First-principles data

With r²SCAN on HSE06 geometries, we obtain for Sn on Hf's site next to interstitial Cu in monoclinic HfO2 (P21/c) (charge 0, spin 1/2, about C1 symmetry, nucleus: O with 2 Hf at 2.02 to 2.12 Å and 1 Sn at 2.17 Å, 2.17 Å from the atom with the most spin) (remark: this charge is never the stable one) a quadrupole coupling eQVzz/h of ¹⁷O of -1.82 MHz and a net spin on the atom (in its Voronoi cell) of 0.082 electrons. Calculations on an O atom (bonded to 1 Ga and 3 Zn; 2.61 Å from the defect) at interstitial H (charge -1; as a hydroxyl; nearest metals Zn at 2.2 Å, Zn at 2.4 Å, Zn at 2.4 Å, Zn at 2.4 Å and Zn at 2.7 Å) in amorphous Ga-Zn-O with Ga:Zn = 1:2 with r2SCAN (remark: not checked against measurements; a learned potential made the glass; metals trap two of the electrons, and in HSE06 such forms are almost never as stable as charge +1; includes a lasting rearrangement of the glass; without the cell's charged background, about 0.2 eV higher per unit of positive charge; with the core hole its sign may differ) yield an initial-state O 1s binding-energy shift (relative to its element's mean in the defect-free film) of -0.35 eV and an initial-state O 1s binding-energy shift (relative to the same atom without the defect) of -0.52 eV. Calculations on Cu at the Nb position in trigonal lithium niobate with DD-RSH-CAM (remark: a further charge may be stable; the carriers may be the host's own; a charge may not be stable; this method missed its lab check) yield a highest stable charge of 4 e. Calculations on the Mn impurity in a Σ7 [-111](321) symmetric tilt boundary of FCC Cu (on Cu sites, solute coverage 4.18 atoms/nm²) with PBEsol + Landauer transport (remark: the same calculation in r2SCAN missed its lab check on pure metals' clean boundaries; the solute changed the boundary's structure; the functionals differ widely on the added resistance; what a magnetic solute adds depends strongly on the functional; may not be converged) yield a specific resistance added to the clean boundary's of 0.101 fΩ m², a specific resistance of 0.256 fΩ m², a mean electron reflection probability of 22.7 % and a Landauer conductance per area of 0.8852 ×10¹⁵ S/m². Calculations on an O atom (bonded to 3 Ga at 1.86 to 1.91 Å) (the lower in coupling of 2 such) in amorphous Ga-Zn-O with Ga:Zn = 5:1 (undefected host, quenched structure no. 3) with LAK on r²SCAN geometries (remark: such values missed their lab check; a learned potential made the glass) yield a quadrupole coupling C_Q of ¹⁷O of 5.29 MHz. With DD-r²SCAN, we obtain for Hf on Si's site next to interstitial O in alpha-quartz SiO2 (P3221) (in its lowest form at each charge) (remark: the supercell may bias an open shell's anisotropy; not checked against measurements) a slope of the formation energy with tensile biaxial strain in the (001) plane (charge -1, Fermi level at the valence band top) of -131 meV/%, a slope of the formation energy with tensile strain under uniaxial stress along [100] (charge -1, Fermi level at the valence band top, minimum over orientations) of -98 meV/% and a slope of the formation energy with tensile strain under uniaxial stress along [100] (charge -1, Fermi level at the valence band top, maximum over orientations) of -3 meV/%. With ωB97M-V without VV10//ωB97X-D3(BJ), we obtain for gaseous Fe(iPr-amd)2 (name: bis(N,N'-diisopropylacetamidinato)iron) a dipole moment of 0.06 D. Calculations on an F atom (bonded to C; one of 7 alike) of intact adsorbed octafluorocyclobutane on bare anatase TiO2(101) (coverage 0.86 per nm²) with PBEsol ΔSCF on r²SCAN+rVV10 geometries (remark: its lab check passed, but had no case like this) yield a core-level F 1s binding energy (from the vacuum level of the adsorbate-free surface, calibrated to one measured line) of 694.12 eV. With HISS, we obtain for Mo on Si's site in 3C-SiC (F-43m) (net spin 0 μB at charge +2 and 1 μB at charge +1) (remark: such barriers missed their lab check, and real ones can be far lower) a Marcus capture barrier (electron capture at charge +2) of 1.95 eV, a classical capture barrier from the configuration-coordinate curves (hole capture at charge +1) of 0.06 eV and a Marcus capture barrier (hole capture at charge +1) of 0.06 eV. Calculations on interstitial H in amorphous In-Ga-Zn oxide (In:Ga:Zn = 5:1:3) (mean over samples) with HSE06 (relaxed in HSE06) + transition-state theory with r²SCAN prefactors (remark: a learned potential made the glass; the activation energy is too high, to judge by measurements) yield a log10 of the defect's diffusivity in cm²/s (charge +1, at 100 °C) of -19.0, a log10 of the defect's diffusivity in cm²/s (charge +1, at 200 °C) of -15.2 and a log10 of the defect's diffusivity in cm²/s (charge +1, at 300 °C) of -12.8. Calculations on gaseous Si(NCO)4 (name: tetrakis(isocyanato)silane) with binary-encounter-Bethe (BEB) theory on G0W0 levels//ωB97X-D3(BJ) (remark: this method missed its lab check) yield a peak total electron-impact ionization cross section of 19.8 Å². Calculations on hexagonal ZnO (P63mc) with Ge substituting for 2.78% of the Zn atoms (1.2×10²¹ cm⁻³) (periodic dopant array, charge state q = 0, cell fixed to the undoped r2SCAN lattice, local symmetry 3m, no SOC) with r2SCAN (remark: the same calculation in HSE06 missed its lab check; another form is close in energy, and other methods may prefer it) yield a calculated change in the band gap (undoped host with as many electrons in jellium) of -0.050 eV, a rise of the absorption edge (undoped host with as many electrons in jellium) of 1.854 eV, an optical effective mass (undoped host with as many electrons in jellium) of 0.565 m_e and a unscreened plasma energy (undoped host with as many electrons in jellium) of 2.40 eV. With ωB97X-D3(BJ), we obtain for the reactant complex of the gas-phase protolysis Al(CH3CH(CH3)O)(CH3)(NH2) + NH3 → Al(CH3CH(CH3)O)(NH2)2 + CH4 (spin singlet) a H-C distance (bond that the reaction forms) of 3.12 Å and a H-C Mayer bond order (bond that the reaction forms) of 0.00. Calculations on a gallium dangling bond back-bonded to three nitrogen atoms near the interface of SiO<sub>2</sub> on polar Al<sub>0.25</sub>Ga<sub>0.75</sub>N faces (0.6 Å into the Al0.25Ga0.75N from interface 1, the metal face, (0001), of Al0.25Ga0.75N against SiO2, total charge 0, reaction: among the atoms of Ga-H + HF, a step that breaks Ga-H and O-H and forms Al-F, Ga-O, Ga-O and H-H) with r²SCAN+rVV10 (remark: one path at one site in one model; may include a change elsewhere in the stack; not checked against measurements) yield a reaction energy (final less initial state) of 0.48 eV. Calculations on a Ga atom (bonded to 5 O; to 4 O without the defect; 2.69 Å from the defect) at an O vacancy (charge 0; the missing O was bonded to 2 Ga and 1 Zn; nearest metals Ga at 1.3 Å, Zn at 1.9 Å, Ga at 2.7 Å, Zn at 2.8 Å and In at 3.4 Å) in a-In–Ga–Zn–O with cation ratio In:Ga:Zn = 2:1:2 with r2SCAN (remark: not checked against measurements; a learned potential made the glass; includes a lasting rearrangement of the glass; with the core hole its sign may differ) yield an initial-state Ga 1s binding-energy shift (relative to its element's mean in the defect-free film) of 0.55 eV and an initial-state Ga 1s binding-energy shift (relative to the same atom without the defect) of 0.45 eV. Calculations on Cu diffusion along the coincidence interface of Ru(0001) with Si-terminated 3C-SiC(111) (4:3 coincidence cell, rotation angle 30°, SiC strained by 1.4% and 1.4%) with r2SCAN (remark: this method missed its lab check; an idealized interface) yield a migration barrier of the pair of substitutional Cu and a vacancy on Ru sites (along [2-1-10]) of 1.87 eV and a migration barrier of the pair of substitutional Cu and a vacancy on Ru sites (along [01-10]) of 1.87 eV.